We ran LAK on HfAuAl (space group F-43m) and found that its average electron effective mass is 0.44 mₑ.
When PbCdSSe (space group P6_3mc) is calculated with SCAN, the average electron effective mass is 0.50 mₑ.